Simulation summary

compound; symmetry; functional; remark; energy of mixing from K3YNb2O8 and Cs3YNb2O8 in the P-3m1 structure [meV/atom]
CsK2YNb2O8; P-3m1; r2SCAN+D3(BJ); doubtful: the cell and its end members may not have kept one structure; -13.30
Cs2KYNb2O8; P3m1; DFT-LDA; doubtful: it includes the strain energy of another functional's geometry; -0.265